Ag2SiSe3 (010) in P21/c, 3.4 Å film by r²SCAN+rVV10 (remark: doubtful: it includes the strain energy of another functional's geometry) => surface energy 0.36 J/m²
BaCaZnP2 (100) in Cmc21, 8.3 Å film by optPBE-vdW (remark: doubtful: it includes the strain energy of another functional's geometry) => surface energy 0.95 J/m²
WAg (100) in Cmme, 7.9 Å film by DFT (PBEsol) => surface energy 2.02 J/m²
Rh2PtIn in I4/mmm, (100) surface, 8.0 Å film by DFT (PBEsol) => surface energy 1.88 J/m²
V3PtN in C2/m, (100) surface, 13.2 Å film by vdW-DF-C09 (remark: doubtful: it includes the strain energy of another functional's geometry) => surface energy 3.12 J/m²
CaY3Zr2N6 (100) in C2/m, 7.1 Å film by DFT (PBEsol) => surface energy 1.40 J/m²
La3Zn2Sn2 (010) in Immm, 9.0 Å film by DFT (r2SCAN) => surface energy 1.12 J/m²
LaIr2In2 (100) in I4/mmm, 6.4 Å film by vdW-DF-cx (remark: doubtful: it includes the strain energy of another functional's geometry) => surface energy 1.49 J/m²
Au7Ag2In2 in C2/m, (110) surface, 18.6 Å film by DFT (PBEsol) => surface energy 0.97 J/m²
PtAu4Ag (010) in Cmc21, 22.1 Å film by EAM (force field) (remark: doubtful: the cells may differ in a second way, such as a distortion that only some of them made, so their differences needn't come from the stated change) => surface energy 1.18 J/m²
TiIr2 (010) in Cmmm, 11.8 Å film by SCAN+rVV10 (remark: doubtful: it includes the strain energy of another functional's geometry) => surface energy 3.59 J/m²
BaCaCdAs2 in Cmc21, (100) surface, 4.4 Å film by TM (remark: doubtful: it includes the strain energy of another functional's geometry) => surface energy 0.87 J/m²
FePt2 in I4/mmm, (110) surface, 9.6 Å film by hybrid DFT (HSE06) (remark: doubtful: it includes the strain energy of another functional's geometry) => surface energy 2.00 J/m²
La2AsSe in I41/amd, (001) surface, 9.1 Å film by DFT (PBEsol) => surface energy 0.63 J/m²
UWC2 (100) in Pnma, 11.2 Å film by DFT (r2SCAN) => surface energy 3.54 J/m²
D019 Fe3Ga in P63/mmc, (10-10) surface, 8.8 Å film by GAM (remark: doubtful: it includes the strain energy of another functional's geometry) => surface energy 1.96 J/m²